First-principles data

* monolayer α-In2Se3-type AlGaSe3 whose planes run Se, Al, Se, Ga, Se from the bottom, coherent reversal at constant lattice from tetrahedral-bottom, octahedral-top, s = all-atom path length, polar form with tetrahedral site at bottom: r²SCAN+rVV10 (remark: not checked against measurements) z_X,mid − (z_M1 + z_M2)/2 at s = 2.46 Å -0.04 Å, z_X,mid − (z_M1 + z_M2)/2 at s = 2.79 Å -0.12 Å, z_X,mid − (z_M1 + z_M2)/2 at s = 3.15 Å -0.21 Å, z_X,mid − (z_M1 + z_M2)/2 at s = 3.47 Å -0.28 Å, z_X,mid − (z_M1 + z_M2)/2 at s = 3.78 Å -0.34 Å, z_X,mid − (z_M1 + z_M2)/2 at s = 4.12 Å -0.38 Å